First-principles data

cubic SrF₂(110) deposited on tetragonal InGaP₂(100) [zincblende (110)], lattice match 3 by r2SCAN+rVV10 with HSE06 band edges -> ΔE_v (SrF₂ relative to InGaP₂) -4.65 eV, ΔE_c (SrF₂ relative to InGaP₂) 2.64 eV
perovskite PrScO₃(001) deposited on cubic InP(110) by r2SCAN+rVV10 with HSE06 band edges (remark: 4f levels left out) -> ΔE_v (PrScO₃ relative to InP) -2.42 eV, ΔE_c (PrScO₃ relative to InP) 2.26 eV
P-3m1 La2O3(0001) on F-43m ZnS(111)A by r2SCAN+rVV10 with HSE06 band edges -> ΔE_v (La₂O₃ relative to ZnS) -1.32 eV, ΔE_c (La₂O₃ relative to ZnS) 0.552 eV
rock-salt MgO(100) deposited on tetragonal InGaSb₂(001) [zincblende (100)] by r2SCAN+rVV10 with HSE06 band edges -> ΔE_v (MgO relative to InGaSb₂) -3.10 eV, ΔE_c (MgO relative to InGaSb₂) 3.48 eV
orthorhombic Ca₃SiO(100) deposited on cubic GaP(110) by r2SCAN+rVV10 with HSE06 band edges -> ΔE_v (Ca₃SiO relative to GaP) 0.911 eV, ΔE_c (Ca₃SiO relative to GaP) -0.748 eV
Fm-3m MgO(100) on I41/amd Mg2NF(001) by r2SCAN+rVV10 with HSE06 band edges -> ΔE_v (MgO relative to Mg₂NF) -1.46 eV, ΔE_c (MgO relative to Mg₂NF) 1.56 eV
cubic ZnSe(110) deposited on tetragonal BaTe₂(112) by r2SCAN+rVV10 with HSE06 band edges -> ΔE_v (ZnSe relative to BaTe₂) -1.28 eV, ΔE_c (ZnSe relative to BaTe₂) -0.0200 eV
Fm-3m NaI(110) on F-43m GaAs(110) by r2SCAN+rVV10 with HSE06 band edges -> ΔE_v (NaI relative to GaAs) -1.43 eV, ΔE_c (NaI relative to GaAs) 1.73 eV
monoclinic Bi₂O₃(010) deposited on grossite CaAl₄O₇(110) by r2SCAN+rVV10 with HSE06 band edges -> ΔE_v (Bi₂O₃ relative to CaAl₄O₇) 1.81 eV, ΔE_c (Bi₂O₃ relative to CaAl₄O₇) -1.01 eV
P-4m2 HgCdTe2(001) [zincblende (100)] on Pm-3m BaSnO3(100) by r2SCAN+rVV10 with HSE06 band edges -> ΔE_v (HgCdTe₂ relative to BaSnO₃) 2.18 eV, ΔE_c (HgCdTe₂ relative to BaSnO₃) 0.0234 eV
rhombohedral Sb₂Te₃(0001) deposited on orthorhombic CsO(010) by r2SCAN+rVV10 with HSE06 band edges -> ΔE_v (Sb₂Te₃ relative to CsO) 0.220 eV, ΔE_c (Sb₂Te₃ relative to CsO) -2.80 eV
Cmcm Sr2Ta2O7(010) on Fd-3m ZnAl2O4(110) by r2SCAN+rVV10 with HSE06 band edges -> ΔE_v (Sr₂Ta₂O₇ relative to ZnAl₂O₄) -0.920 eV, ΔE_c (Sr₂Ta₂O₇ relative to ZnAl₂O₄) -2.60 eV
orthorhombic MgGeN₂(010) deposited on rhombohedral Al₆Ge₅(101̄1) by r2SCAN+rVV10 with HSE06 band edges -> ΔE_v (MgGeN₂ relative to Al₆Ge₅) -2.49 eV, ΔE_c (MgGeN₂ relative to Al₆Ge₅) 0.872 eV
cubic PbS(111) deposited on orthorhombic FeP₂(010) by r2SCAN+rVV10 with HSE06 band edges -> ΔE_v (PbS relative to FeP₂) 1.26 eV, ΔE_c (PbS relative to FeP₂) 0.0844 eV
F-43m InAs(110) on F-43m ScNiSb(110) by r2SCAN+rVV10 with HSE06 band edges -> ΔE_v (InAs relative to ScNiSb) -0.897 eV, ΔE_c (InAs relative to ScNiSb) -0.966 eV
P42/mnm MgH2(100) on Fm-3m CrN(100) by r2SCAN+rVV10 with HSE06 band edges -> ΔE_v (MgH₂ relative to CrN) -3.03 eV, ΔE_c (MgH₂ relative to CrN) 0.233 eV